Calculated properties

- clean (110) surface of molybdenum, Cl atom (in ClMo; bonded to Mo) of reacted MoCl5 (split into ClMo (on Mo) and 4 × Cl (on Mo)), at a coverage of 0.89/nm²: r²SCAN ΔSCF on r²SCAN+rVV10 geometries (remark: not checked against measurements; other products may be lower; a charge-transfer final state, so the main line may lie higher) core-level Cl 2p3/2 binding-energy shift (relative to Cl bonded to H in gaseous HCl, after adding the adsorbate-free surface's work function) -4.85 eV, final-state (screening) part of the Cl 2p3/2 shift (relative to Cl bonded to H in gaseous HCl, after adding the adsorbate-free surface's work function) -3.73 eV
- amorphous Al₂O₃ surface at a coverage of 7.2 OH per nm², Cl atom (bonded to Hf; accepting an H bond from O) of intact adsorbed HfCp2Cl2, at a coverage of 0.90/nm²: r²SCAN ΔSCF on r²SCAN+rVV10 geometries (remark: not checked against measurements; one small patch, and a learned potential made the glass; the surface is metastable, as it has a lower form) core-level Cl 2p3/2 binding-energy shift (relative to Cl bonded to Hf in gaseous HfCp2Cl2) -1.14 eV, initial-state part of the Cl 2p3/2 shift (relative to Cl bonded to Hf in gaseous HfCp2Cl2) -0.45 eV, final-state (screening) part of the Cl 2p3/2 shift (relative to Cl bonded to Hf in gaseous HfCp2Cl2) -0.69 eV
- Ru(0001) surface with a 1/4 ML p(2×2) oxygen adlayer in hcp hollow sites, Cl atom (bonded to Zr, and to Ru of the surface; one of 2 alike) of intact adsorbed ZrCl4, at a coverage of 0.99/nm²: RPBE ΔSCF on r²SCAN+rVV10 geometries (remark: not checked against measurements) core-level Cl 2p3/2 binding-energy shift (relative to Cl bonded to Zr in gaseous ZrCl4, after adding the adsorbate-free surface's work function) -2.36 eV
- amorphous HfO₂ surface at a coverage of 6.7 OH per nm², Cl atom (in ClMoO2; bonded to Mo; accepting an H bond from O) of the adsorbed product of the step O-H* + MoO2Cl2 → O-MoO2Cl* + HCl, at a coverage of 0.84/nm²: HSE06 ΔSCF on r²SCAN+rVV10 geometries (remark: not checked against measurements; one small patch, and a learned potential made the glass; the product may have lower forms) core-level Cl 2p3/2 binding-energy shift (relative to Cl bonded to Mo in gaseous MoO2Cl2) -3.32 eV
- β-Si₃N₄ (0001) facet functionalized with NH₂ at 6.0/nm² and NH at 6.0/nm², Cl atom (in Cl4Mo; bonded to Mo; one of 4 alike) of the adsorbed product of the step N-H* + MoCl5 → N-MoCl4* + HCl, at a coverage of 0.67/nm²: HSE06 ΔSCF on r²SCAN+rVV10 geometries (remark: not checked against measurements; the product may have lower forms) core-level Cl 2p3/2 binding-energy shift (relative to Cl bonded to H in gaseous HCl) -5.65 eV
- bare Ir(111), Cl atom (bonded to 3 Ir of the surface) of reacted SiCl4 (split into Cl3Si (on Ir) and Cl (on Ir)), coverage 0.98 per nm²: RPBE ΔSCF on r²SCAN+rVV10 geometries (remark: not checked against measurements; other products may be lower) core-level Cl 2p3/2 binding-energy shift (relative to Cl bonded to Si in gaseous SiCl4, after adding the adsorbate-free surface's work function) -2.42 eV
- clean (111) surface of copper, Cl atom (bonded to 3 Cu of the surface) of the adsorbed product of the step MoOCl4 → MoOCl3* + Cl*, at a coverage of 1.14/nm²: r²SCAN ΔSCF on r²SCAN+rVV10 geometries (remark: not checked against measurements; may be in another magnetic state; the product may have lower forms) core-level Cl 2p3/2 binding-energy shift (relative to Cl bonded to Mo in gaseous MoOCl4, after adding the adsorbate-free surface's work function) -2.84 eV, initial-state part of the Cl 2p3/2 shift (relative to Cl bonded to Mo in gaseous MoOCl4, after adding the adsorbate-free surface's work function) -0.31 eV, final-state (screening) part of the Cl 2p3/2 shift (relative to Cl bonded to Mo in gaseous MoOCl4, after adding the adsorbate-free surface's work function) -2.53 eV
- amorphous SiO2 with 4.1 Si-CH3 per nm², Cl atom (bonded to Si of the surface) of reacted HfCl4 (split into Cl3Hf (on O) and Cl (on Si)), coverage 0.69 per nm²: PBEsol ΔSCF on r²SCAN+rVV10 geometries (remark: not checked against measurements; one small patch, and a learned potential made the glass; other products may be lower) core-level Cl 2p3/2 binding-energy shift (relative to Cl bonded to Hf in gaseous HfCl4) -1.49 eV